r2SCAN meta-GGA run on cubic Pa7Te [Fm-3m, #225] finished: average volume per atom = 24.4 Å³ per atom
r2SCAN meta-GGA run on orthorhombic Ag5AlZn6 [Immm, #71] finished: average volume per atom = 15.4 Å³ per atom